{"compound": "rhombohedral BaBiO3", "space_group": "R-3", "system": "(0001) surface, ending in half a plane of Bi over BaO3, from the bulk band edges", "method": "r2SCAN", "electron affinity [eV]": 3.13}
{"compound": "Ba3Hf2TiO9 (10-12) surface", "space_group": "P-3m1", "system": "outermost layer half a plane of O, subsurface Ba3Hf2TiO3, from the bulk band edges", "method": "HSE06", "electron affinity [eV]": 1.56}